TiWN2 [I41/amd] by r2SCAN -> E_f -0.91 eV atom⁻¹
Cu2ZnSiSe2Te2 [Fmm2] by LDA -> mean atomic volume 23.0 Å3/atom
Hf4Ru [I4/m], at 6 GPa by SevenNet-0 (machine-learned potential) -> lowest zone-center optical phonon frequency (negative if imaginary) 51.52 cm^-1
Zr4ZnSiC2 [P-6m2] by PBEsol (remark: without LO-TO splitting) -> top zone-centre optical mode 566 cm^-1